First-principles data

We ran OFR2 on tin replacing zinc in ZnAu3Y4 in #123 (on 1 of 4 sublattice sites) and found that its density of states within about 0.4 eV of the Fermi level is 0.666 states/eV per atom.

When Au2BaF12 in #115 is calculated with rev-vdW-DF2, the formation energy is -1.59 eV/atom.

We ran PBEsol on cadmium replacing iron in B2 FeCo (on 1 of 16 sublattice sites) and found that its substitution energy is 1.05 eV.

When Mg6SiCTe2 in #225 is calculated with LDA, the electron effective mass is 0.31 m_e.

We ran PET-OMat-S+D3(BJ) (machine-learned potential) on Sr2ZnAsBi in #36 and found that its volume is 30.1 Å³/atom.

When the (11-20) surface of CsNa5Bi2 in P3m1 (10.9 Å film) is calculated with r2SCAN, the electron affinity is 2.81 eV.

When a (100)-oriented surface of Cr2Y2CSi2 in #12 (12.8 Å thick film) is calculated with optPBE-vdW, the work function is 3.79 eV.

When a (100)-oriented surface of NiCo2Fe2 in #107 (6.1 Å thick film) is calculated with PBEsol, the surface energy is 2.80 J/m2.

When a neutral W vacancy (site 1 of 2) in VW2TaS8 in P3m1 (36-atom cell) is calculated with rVV10 (remark: doubtful), the net spin moment of the cell is 3.192 μB.

When a neutral antimony vacancy (9-fold site) in Ag2KCs3Sb2 in #6 (32 atoms/cell) is calculated with r2SCAN, the net spin moment of the cell is 1 μB and the largest spin moment on one atom is 0.059 μB.

We ran BEEF-vdW on SnReMo2S8 in #44 and found that its density of states within about 0.4 eV of the Fermi level is 0.112 states/eV per atom.

We ran OFR2 on Bi2AgPtO6 in #146 (remark: doubtful: the average over energy may be far from the value at the Fermi level itself, and can even change the other way) and found that its density of states within about 0.4 eV of the Fermi level is 0.304 states/eV per atom.